1. strontium tellurite (SrTeO3) (space group P2_1/c, no. 14), at 300 K: DFT-r2SCAN wavenumber below which vibrational modes carry 50% of the heat current 41 cm⁻¹, wavenumber below which vibrational modes carry 90% of the heat current 117 cm⁻¹
2. LaNiO4 (space group P-1, no. 2), at 600 K: r²SCAN+U wavenumber below which vibrational modes carry 50% of the heat current 71 cm⁻¹, wavenumber below which vibrational modes carry 90% of the heat current 269 cm⁻¹